Simulation summary

Calculations on Ca<sub>3</sub>Cr<sub>2</sub>(SeO<sub>3</sub>)<sub>6</sub> in #167 with r²SCAN+U yield a V/N of 14.0 Å³ per atom.